LAK ΔSCF on r²SCAN geometries predicts that an O atom (of a hydroxyl; neighbours Ga at 1.88 Å (which has 4 O), Ga at 2.06 Å (6 O), In at 2.57 Å (6 O); H at 1.015 Å; 1.01 Å from the defect) at interstitial H (charge -1; as a hydroxyl; nearest metals Ga at 2.4 Å, Ga at 2.5 Å, Ga at 2.7 Å, In at 2.8 Å and Ga at 2.9 Å) in amorphous InGaZnO4 (a-InGaZnO4) (remark: a learned potential made the glass; it may ionize in a larger cell; metals trap two of the electrons, and in HSE06 such forms are almost never as stable as charge +1; without the cell's charged background, about 0.2 eV higher per unit of positive charge) has an O 1s XPS binding energy shift vs. the mean over O atoms in the defect-free film of 1.44 eV.
ωB97M-V/SMD//B3LYP-D4 with no outer waters gives the aqueous equilibrium [MoO2(OH)2(H2O)] + C4H6O6 ⇌ [MoO2(C4H5O6)(OH)(H2O)] + H2O (ligand, in any protonation state: L-tartrate) (remark: not checked against measurements, and ωB97M-V/SMD's mean absolute error on binding constants is 8.1 log units) a common logarithm of the reaction equilibrium constant at 25 °C of 2.3 and a standard Gibbs free energy of reaction at 25 °C of -12.9 kJ mol⁻¹.
GGA-PBEsol gives the band of the symmetric C-H stretch of CH3 bonded to C (2 modes per cell) at the reacting site after the step O-H* + Hf(MeCp)2Me(OMe) → O-Hf(MeCp)2(OMe)* + CH4 on α-cristobalite SiO2(101) with 4.9 single silanols per nm² (1.6 nm² cell) (remark: not checked against measurements; the product may have lower forms) an out-of-plane IR intensity per cell of 4.9 km/mol.
GGA-PBEsol gives copper at the (10-12)[1-210] symmetric tilt grain boundary in hcp ruthenium (area per solute atom of 0.69 nm²) (remark: only its sign in r2SCAN was checked against measurements) an effect of solute on work of separation, per solute atom, Rice-Wang (positive = cohesion-enhancing, negative = embrittling), without solute rearrangement to other surface sites of -0.24 eV.
harmonic transition-state theory on r²SCAN+rVV10//rev-vdW-DF2 gives the reaction Ta(CH3NCH2)(N(CH3)2)* → Ta(N(CH3)2)* + CH3NCH2* on Al-terminated Al3Ta(110) (remark: the same calculation in rev-vdW-DF2 missed its lab check on barriers; a much lower path may exist) a log10 of the forward rate constant in s⁻¹ at 200 °C of -8.1, a log10 of the forward rate constant in s⁻¹ at 300 °C of -4.4, a log10 of the forward rate constant in s⁻¹ at 400 °C of -1.7 and a log10 kb (s⁻¹ per site, unit coverages) at 300 °C of 7.3.
PBEsol (partly with r²SCAN force constants) + T-matrix and Boltzmann transport predicts that carbon at the indium position in zinc-blende InAs (#216) (+1 charge state, 1 × 10²⁰ defects per cm³, excluding phonon scattering by free carriers) (remark: the same calculation in r2SCAN missed its lab check on dopants that give free carriers; the defect's scattering is probably a little low; from a small supercell, whose images affect the defect strongly; the host's gap nearly or wholly closes in this functional) has a kL (T = 300 K, boundary scattering length 20 nm) of 2.38 W/m·K, a kL (T = 300 K, boundary scattering length 100 nm) of 4.45 W/m·K and a kL (T = 300 K, boundary scattering length 1000 nm) of 8.26 W/m·K.
CCSD(T)//ωB97X-D3(BJ) predicts that dissociative electron ionisation of an isolated ZrF3Cl molecule into ZrF3⁺, atomic chlorine and 2 outgoing electrons (remark: not checked against measurements) has a thermochemical threshold Eth(0 K) of 13.02 eV.
PBE0-D3(BJ)/SMD//B3LYP-D4 with no outer waters predicts that the reaction [Fe(H2O)6]³⁺ + C3H10N2 ⇌ [Fe(C3H11N2)(OH)(H2O)4]³⁺ + H2O in aqueous solution (ligand, in any protonation state: 1,3-diaminopropane) (remark: the same calculation in ωB97M-V/SMD missed its lab check; the method's mean absolute error on like measurements is 8.8 log units) has a log K for binding at 25 °C of 21.0.